Calculations on the (100) facet of TiNb$_7$ (space group I4/mmm, no. 139) (6.9 Å slab) with HSEsol yield a DOS near E$_F$ (about ±0.2 eV) of 0.982 states/eV per atom.